Calculated properties

When Cd₅OS₄ (I4̄m2) is calculated with DD-r2SCANH, the theoretical maximum gap around the Fermi energy is 2.166 eV and the theoretical energy separation between the highest filled and lowest empty states is 2.166 eV.
When Y7AuO12 (P1) (middle pair) is calculated with PBE0, the theoretical maximum gap around the Fermi energy is 4.145 eV and the theoretical energy separation between the highest filled and lowest empty states is 4.145 eV.
When Li₅C₉PO₁₀ (Cm) (middle impurity pair) is calculated with r2SCAN+D3(BJ), the theoretical maximum gap around the Fermi energy is 2.191 eV and the theoretical energy separation between the highest filled and lowest empty states is 2.191 eV.
We ran HSE06 hybrid DFT on Ga₄P₃Sb (Amm2) and found that its theoretical maximum gap around the Fermi energy is 0.883 eV and its theoretical energy separation between the highest filled and lowest empty states is 0.883 eV.
When neutral interstitial Se (Seᵢ) in Ca₈N₄Se (I4̄m2) (supercell of 26 atoms) is calculated with r2SCAN+D3(BJ), the theoretical maximum gap around the Fermi energy is 0.303 eV and the theoretical energy separation between the highest filled and lowest empty states is 0.000 eV.
We ran r2SCAN+D3(BJ) on diphosphorus trisulfide (P₂S₃) (Pmn2₁) and found that its theoretical maximum gap around the Fermi energy is 2.501 eV and its theoretical energy separation between the highest filled and lowest empty states is 2.501 eV.
We ran HSE12s on Cd₃ZnSn₂O₈ (Imm2) and found that its theoretical maximum gap around the Fermi energy is 2.367 eV and its theoretical energy separation between the highest filled and lowest empty states is 2.367 eV.
When an atomically thin sheet of zirconium tungstate (ZrW₂O₈) is calculated with r2SCAN+rVV10, the theoretical maximum gap around the Fermi energy is 4.123 eV and the theoretical energy separation between the highest filled and lowest empty states is 4.123 eV.